Calculated properties

[r²SCAN] non-crystalline InGaZnO₄ formed by cooling at 3 kelvin per picosecond, Ga atom (bonded to 5 O; 3.75 Å from the defect) at an O vacancy (charge +2; the missing O was bonded to 3 In; nearest metals In at 1.9 Å, In at 2.3 Å, In at 2.3 Å, Ga at 3.0 Å and Ga at 3.5 Å) (remark: not checked against measurements; a learned potential made the glass; without the cell's charged background, about 0.2 eV higher per unit of positive charge; with the core hole its sign may differ): Ga 1s binding energy shift in the initial-state approximation, relative to the Ga mean in the pristine film = 0.23 eV, ΔE_B(Ga 1s, initial state) with respect to the same site in the defect-free cell = 0.17 eV
[r²SCAN] a-InGaO (In:Ga = 1:1), Ga atom (neighbours O at 1.84, 1.95, 1.97, 1.98 and 2.02 Å; nearest metal Ga at 2.82 Å; 2.48 Å from the defect) at an O vacancy (charge +2; the missing O was bonded to 1 In and 3 Ga; nearest metals In at 2.0 Å, Ga at 2.3 Å, Ga at 2.5 Å, Ga at 2.6 Å and Ga at 2.9 Å) (remark: not checked against measurements; a learned potential made the glass; without the cell's charged background, about 0.2 eV higher per unit of positive charge; with the core hole its sign may differ): Ga 1s binding energy shift in the initial-state approximation, relative to the Ga mean in the pristine film = 0.49 eV, ΔE_B(Ga 1s, initial state) with respect to the same site in the defect-free cell = 0.52 eV
[r²SCAN] amorphous phase of In-Ga-Zn-O with 4:2:3 cation stoichiometry, Ga atom (bonded to 4 O; 3.66 Å from the defect) at an O vacancy holding two H (charge 0; as two H on metals; the missing O was bonded to 3 In; nearest metals In at 1.9 Å, In at 2.2 Å, In at 2.3 Å, Zn at 2.9 Å and Zn at 3.2 Å) (remark: not checked against measurements; a learned potential made the glass; with the core hole its sign may differ): Ga 1s binding energy shift in the initial-state approximation, relative to the Ga mean in the pristine film = -0.30 eV, ΔE_B(Ga 1s, initial state) with respect to the same site in the defect-free cell = -0.04 eV
[r²SCAN] a-GaZnO (Ga:Zn = 5:1), Ga atom (bonded to 4 O and 1 H; to 4 O without the defect; 2.10 Å from the defect) at interstitial H (charge -1; as H on metal; nearest metals Ga at 1.6 Å, Ga at 2.1 Å, Ga at 3.0 Å, Ga at 3.1 Å and Zn at 3.3 Å) (remark: not checked against measurements; a learned potential made the glass; usually not the lowest form at this charge; includes a lasting rearrangement of the glass; without the cell's charged background, about 0.2 eV higher per unit of positive charge; with the core hole its sign may differ): Ga 1s binding energy shift in the initial-state approximation, relative to the Ga mean in the pristine film = 0.23 eV, ΔE_B(Ga 1s, initial state) with respect to the same site in the defect-free cell = 0.03 eV
[r²SCAN] amorphous phase of In-Ga-Zn-O with 2:1:1 cation stoichiometry, Ga atom (bonded to 5 O and 1 H; to 5 O without the defect; 2.05 Å from the defect) at interstitial H (charge -1; as H on metal; nearest metals Zn at 1.5 Å, Ga at 2.1 Å, In at 2.6 Å, In at 3.2 Å and Ga at 3.5 Å) (remark: not checked against measurements; a learned potential made the glass; usually not the lowest form at this charge; without the cell's charged background, about 0.2 eV higher per unit of positive charge; with the core hole its sign may differ): Ga 1s binding energy shift in the initial-state approximation, relative to the Ga mean in the pristine film = 0.11 eV, ΔE_B(Ga 1s, initial state) with respect to the same site in the defect-free cell = -0.09 eV
[r²SCAN] amorphous phase of In-Ga-Zn-O with 1:3:6 cation stoichiometry, Ga atom (bonded to 4 O; to 5 O without the defect; 3.73 Å from the defect) at an O vacancy holding one H (charge +1; as H on metal; the missing O was bonded to 2 In, 1 Ga and 1 Zn; nearest metals In at 1.8 Å, Zn at 2.2 Å, Ga at 2.2 Å, In at 2.5 Å and Zn at 3.4 Å) (remark: not checked against measurements; a learned potential made the glass; includes a lasting rearrangement of the glass; without the cell's charged background, about 0.2 eV higher per unit of positive charge; with the core hole its sign may differ): Ga 1s binding energy shift in the initial-state approximation, relative to the Ga mean in the pristine film = 0.01 eV, ΔE_B(Ga 1s, initial state) with respect to the same site in the defect-free cell = 0.26 eV
[r²SCAN] amorphous phase of In-Ga-Zn-O with 1:3:2 cation stoichiometry, Ga atom (bonded to 4 O; 3.58 Å from the defect) at an O vacancy holding two H (charge 0; as two H on metals; the missing O was bonded to 2 Ga and 1 Zn; nearest metals Ga at 1.7 Å, Zn at 2.0 Å, Ga at 2.0 Å, Ga at 3.1 Å and In at 3.4 Å) (remark: not checked against measurements; a learned potential made the glass; with the core hole its sign may differ): Ga 1s binding energy shift in the initial-state approximation, relative to the Ga mean in the pristine film = 0.22 eV, ΔE_B(Ga 1s, initial state) with respect to the same site in the defect-free cell = -0.03 eV
[r²SCAN] amorphous In-Ga-Zn oxide (In:Ga:Zn = 2:3:1), Ga atom (bonded to 4 O; 3.48 Å from the defect) at an O vacancy (charge +2; the missing O was bonded to 1 In and 2 Ga; nearest metals In at 2.1 Å, Ga at 2.3 Å, Ga at 2.5 Å, Ga at 2.6 Å and Ga at 3.5 Å) (remark: not checked against measurements; a learned potential made the glass; without the cell's charged background, about 0.2 eV higher per unit of positive charge; with the core hole its sign may differ): Ga 1s binding energy shift in the initial-state approximation, relative to the Ga mean in the pristine film = 0.20 eV, ΔE_B(Ga 1s, initial state) with respect to the same site in the defect-free cell = -0.10 eV